Crystal; Symmetry; Method; Remark; Calculated bandgap [eV]
FeGa3; P42/mnm; HSE06 hybrid DFT; -; 1.0
ZnDyPO; R3̄m, no. 166; HSE06 hybrid DFT; 4f levels left out; 2.0
Pd₂CuO₅; C2/c, no. 15; r²SCAN+U; -; 0.6
La2Pt4GaAs3; P-4m2; HSE06 hybrid DFT; -; 0.0
Os₃RbO₉; P6/mmm, no. 191; r2SCAN meta-GGA; -; 0.0
Pt₃Ni₄; Immm, no. 71; r2SCAN meta-GGA; -; 0.0
Cu2In2TeS3; C2; HSE06 hybrid DFT; -; 1.0
Zn₂Au₆Cr; P1̄, no. 2; r2SCAN meta-GGA; -; 0.0